Calculations on a (101̄0)-oriented La₃In₂Ga surface (No. 164) (18.8 Å film) with PBEsol yield a surface energy of 1.0 J/m². With MACE-MPA-0 (machine-learned potential), we obtain for CoAl₁₂ (No. 204) a volume of 16 Å³ per atom. Calculations on a neutral W vacancy defect (Vac_W) in WPdNi₆ (No. 123) (32-atom cell, from the pure elements) with PET-OMat-S (machine-learned potential) yield a defect formation energy of 2.1 eV. Calculations on CoNi₄Cu₃ (No. 156) with EAM (force field) yield a bulk modulus of 141 GPa. Calculations on neutral Ta on the Mo site (Ta_Mo) (site 2 of 5) in TaWMo₁₄ (No. 123) (32-atom cell, from the pure elements) with PET-MAD-S 1.6 (machine-learned potential) yield a defect formation energy of -0.5 eV. Calculations on Ti₃NiAgAl (No. 139) with r2SCAN+rVV10 yield a volume of 15 Å³ per atom. Calculations on neutral Ca on the Au site (Ca_Au) in CaAu₂Ge₂ (No. 139) (25-atom cell, from the pure elements) with HSE06 (remark: doubtful: it includes the strain energy of another functional's geometry) yield a defect formation energy of -0.1 eV. Calculations on the (10-10) surface of ScOsGe (P-62m) (6.0 Å film) with r2SCAN yield a density of states within about 0.2 eV of the Fermi level of 0.817 states/eV per atom. With r2SCAN+rVV10, we obtain for a (100)-oriented Ti₂RuB₂ surface (No. 127) (8.7 Å film) a theoretical band gap of 0.0 eV. With r2SCAN+D3(BJ), we obtain for the (001) surface of Ti4Nb3 (I4/mmm) (11.1 Å film) a work function of 3.7 eV. Calculations on P substituting for As in BaNbNiAs2 (I-4m2) (1 in 10) with PBEsol+DMFT yield a largest lasting moment of a d shell in the paramagnet of 0.271 μB and a largest instantaneous moment of a d shell of 1.762 μB. Calculations on the neutral Zn self-interstitial (Znᵢ) in BaZnIn (No. 12) (24-atom cell, from the pure elements) with r2SCAN yield a defect formation energy of 0.6 eV.